Computed values

Q: What does TASK give for Au3Tl3P2 (gold thallium phosphide) (R-3m)?
A: The theoretical band gap is 0.00 eV.